DFT results

| crystal | case | method | remark | ¹⁷O quadrupolar coupling constant C_Q [MHz] |
|---|---|---|---|---|
| amorphous InGaZnO4 of low density (5.53 g/cm³) | O atom (bonded to 1 In, 2 Ga and 1 Zn; 3.76 Å from the defect) at an O vacancy holding one H (charge +1; as H on metal; the missing O was bonded to 1 Ga and 3 Zn; nearest metals Ga at 1.9 Å, Zn at 2.1 Å, Zn at 2.7 Å, Zn at 3.3 Å and Zn at 3.4 Å) | HSE06 on r2SCAN geometries | such values missed their lab check; a learned potential made the glass | -2.91 |